Calculated properties

| Compound | Space group | System | Theory | Remark | Result |
|---|---|---|---|---|---|
| tetragonal SmSb2O4Cl | P4/mmm | - | SOGGA | - | theoretical band gap 0.0 eV |
| hexagonal SrHOF | P63mc | - | r²SCAN+D3(BJ) | doubtful | hole mass (harmonic mean over directions) 7.821 m_e |
| trigonal PbHg2STe2 | P3m1 | - | SG4 | - | shear modulus (Hill average) 11.52 GPa; Young's modulus (Hill average) 30.55 GPa; elastic constant C11 64.03 GPa; elastic constant C12 40.77 GPa; elastic constant C13 9.86 GPa; elastic constant C33 37.12 GPa |
| monoclinic AgCdGaTe2Se | Cc | (100) biaxial strain, ε = -1.5% | HSE | - | theoretical band gap 1.0 eV |